crystal, symmetry, system, functional, remark, result
hexagonal InPtLa, "P-62m, hexagonal", gap: HSE06, "Meep, on PBEsol", -, mask's difference in best focus between two pitches 12.8 nm; contrast of the mask's dense lines 93.6 %
Ni2Ga2Si, P-3m1, gap: HSE06, an index that was given by hand, with an index that was given by hand, mask's difference in best focus between two pitches 15.3 nm; thickness for an optical density of 3 at 193 nm 47 nm; contrast of the mask's dense lines 91.7 %; film's refractive index n at 193 nm 0.80; film's extinction coefficient k at 193 nm 2.44
orthorhombic Ba2NaO, "Cmme, orthorhombic", gap: HSE06, an index that was given by hand, with an index that was given by hand, mask's difference in best focus between two pitches 14.7 nm; thickness for an optical density of 3 at 193 nm 220 nm; contrast of the mask's dense lines 98.4 %; film's refractive index n at 193 nm 1.00; film's extinction coefficient k at 193 nm 0.49
hexagonal Bi3In3Zr10, "P-62m, hexagonal", gap: HSE06, "Meep, on r²SCAN+rVV10", -, mask's difference in best focus between two pitches 6.5 nm; contrast of the mask's dense lines 94.8 %